| Compound | Case | Method | Total spin population on the N atoms [electrons] | Total spin population on the O atoms [electrons] | Total spin population on the Si atoms [electrons] |
|---|---|---|---|---|---|
| sinoite (disilicon dinitride oxide) | silicon–oxygen divacancy (V_Si–V_O), charge -3, spin 1/2, about C1 symmetry | DD-PBE0 on HSE06 geometries | 0.26 | 0.02 | 0.72 |